Computed values

## monoclinic TiTa2W8 (space group C2/m, monoclinic)
r2SCAN results
elastic-constant Debye temperature TD: 326.1 K

## LuV2 (space group P6/mmm), on the lattice of UV2
PBEsol+U results
density of states within about 0.2 eV of the Fermi energy: 1.750 states/eV per atom
average Fermi velocity: 2.192 10⁵ m/s

## HfNb5AlN7 (space group I4mm)
MACE-MPA-0 (machine-learned potential) results
remark: without LO-TO splitting
ω_max(Γ): 575 cm⁻¹

## hexagonal VS2 (vanadium(IV) sulfide) (space group P63mc, hexagonal)
HSE06+D3(BJ) results
remark: doubtful: it includes the strain energy of another functional's geometry
E_form: -1.00 eV atom⁻¹

## triclinic C8H7BrO2 (space group P-1, triclinic), at 6 GPa
rVV10 results
lowest q = 0 optical phonon frequency ν_opt (minus sign if imaginary): 68.22 cm⁻¹

## orthorhombic Ti3Sn (space group Pmmn, orthorhombic), -1% uniaxial strain along [001]
r2SCAN results
volume per atom: 17.8 Å3/atom

## monoclinic MnRh2TeO8 (space group P2/m, monoclinic)
r2SCAN results
net spin moment: 0.26 μ_B/atom

## trigonal HfZr3Pb2As2 (space group P3m1, trigonal)
HSEsol results
calculated band gap: 0.00 eV

## Fe2Ni (space group Immm), +1% biaxial strain in the (010) plane
r2SCAN results
remark: doubtful: it relaxed to a cell whose proportions differ from the given one's by over 8%
net spin moment: 2.16 μ_B/atom

## orthorhombic CaEuFe4Si4 (space group Cmmm, orthorhombic), -3% biaxial strain in the (010) plane, other dimensions held
SCAN+rVV10 results
spin polarization near EF: -11.00 %
maximum site-projected spin moment: 6.453 μB

## orthorhombic Cs2GeTe2 (space group Ibam, orthorhombic)
HSE06 results
volumetric mass density: 4.165 g cm⁻³
avg. NN distance rNN: 3.320 Å
cell length a: 8.034 Å
cell parameter along the b axis: 15.54 Å
lattice parameter c: 7.584 Å
mean bond length between the Ge site and its 4 nearest neighbours: 2.924 Å

## rhombohedral Cu2ScInO4 (space group R-3m, rhombohedral)
PBEsol results
E_form: -1.78 eV atom⁻¹

## monoclinic HfSn2PtSe8 (space group P2/m, monoclinic)
PET-OMat-S+D3(BJ) (machine-learned potential) results
bulk modulus K: 38 GPa

## cubic MgZrCoIn (space group F-43m, cubic)
mTASK results
me*: 1.18 m_e

## KYbO2 (space group R-3m)
PBEsol results
remark: 4f levels left out
directional harmonic mean hole mass ⟨1/mh*⟩⁻¹: 0.905 m_e

## tetragonal Sr2TiO3F2 (space group P4/nmm, tetragonal)
HSE06 results
E_form: -3.54 eV atom⁻¹

## NaHg2LaP2 (space group P-3m1)
HSE06 results
remark: doubtful: it includes the strain energy of another functional's geometry
E_form: -0.42 eV atom⁻¹

## tetragonal Cu2HgSiS4 (space group I-42m, tetragonal), at 8 GPa
HSE06 results
calculated band gap: 1.90 eV

## orthorhombic RbTe (space group Pbam, orthorhombic)
MS0 results
volume per atom: 41.5 Å3/atom

## Mo2TiSe6 (space group C2/m)
TASK results
density of states within about 0.2 eV of the Fermi energy: 0.220 states/eV per atom

## tetragonal Hf3SiO8 (space group I-42m, tetragonal)
HSE06 results
E_form: -3.41 eV atom⁻¹

## ZrSe3 (space group P21/m), +0.75% shear strain between [010] and [100]
GFN1-xTB (tight binding) results
remark: doubtful: it relaxed to a cell whose proportions differ from the given one's by over 8%
ΔE vs. the undeformed cell: 0.105 meV/atom
shear stress: 0.187 GPa

## tetragonal Hg2Zn5Se7 (space group I-4m2, tetragonal)
PBEsol results
Voigt–Reuss–Hill shear modulus: 23.17 GPa
modulus of elasticity (Hill average): 61.67 GPa
elastic constant C11: 97.20 GPa
elastic constant C12: 31.97 GPa
elastic constant C13: 51.75 GPa

## rhombohedral BaTl2Se2O8 (space group R-3m, rhombohedral), +3.6% shear strain between [0001] and [11-20]
HSE06 results
me*: 0.91 m_e

## Mg7Se5Te2 (space group R3m), +1% uniaxial strain along [11-20]
PBEsol results
me*: 0.18 m_e

## triclinic Cu2Al2SSe3 (space group P1, triclinic)
PBEsol results
directional harmonic mean hole mass ⟨1/mh*⟩⁻¹: 0.386 m_e

## orthorhombic PbMg4S3Se2 (space group Imm2, orthorhombic)
PET-MAD-S 1.6 (machine-learned potential) results
lowest q = 0 optical phonon frequency ν_opt (minus sign if imaginary): -26.72 cm⁻¹

## tetragonal Au2Ag2Ga (space group P4/mbm, tetragonal)
SevenNet-l3i5 (machine-learned potential) results
energy relative to the C2/c phase: 34.98 meV/atom

## LaAlCl6 (space group C2)
mTASK results
calculated Eg^dir: 6.029 eV

## tetragonal InSb (indium(III) antimonide) (space group P42/mnm, tetragonal)
r2SCANh results
calculated band gap: 0.48 eV
expt.: InSb (F-43m): band gap = 0.17 eV (298 K)

## α-MnMoO4-type CrVO4 (space group C2/m), at 3 GPa
r2SCAN results
longest Cr bond length in the first coordination shell: 2.045 Å
relative volume change: -1.728 %

## V5B6 (space group Cmmm), -1.2% biaxial strain in the (001) plane
r2SCAN results
density of states within about 0.4 eV of the Fermi energy: 0.346 states/eV per atom
ΔE vs. the undeformed cell: 5.530 meV/atom
mean in-plane stress (negative in compression): -8.565 GPa